DFT-HSE06 gives Cl replacing O neighboring La replacing Zr in monoclinic ZrO2 (charge -1, spin 1/2, on the O site with 3 Zr at a mean 2.09 Å, about C1 symmetry, nucleus: Zr with 7 O at 2.05 to 2.28 Å, 5.57 Å from the atom with the most spin) (remark: hardly checked against measurements for such a metal; much of the isotropic part may be the PAW potential's error; the isotropic part is numerically unsure by about 3 MHz; the orbital term is left out, and may be large; the isotropic part lacks core polarization) an isotropic ⁹¹Zr hyperfine coupling a of -5.05 MHz. r2SCAN on HSE06 geometries predicts that Mg replacing Hf neighboring Ta replacing Hf in HfZrO4 [Pc] (polar orthorhombic phase, Hf and Zr in alternate (001) planes, charge -2, spin 1/2, about C1 symmetry, nucleus: Zr with 7 O at 2.04 to 2.27 Å, 3.41 Å from the atom with the most spin) (remark: hardly checked against measurements for such a metal; the isotropic part is numerically unsure by about 3 MHz; the isotropic part lacks core polarization; in a test radical the isotropic part was over 25% off the all-electron value) has an isotropic ⁹¹Zr hyperfine coupling a of -6.71 MHz.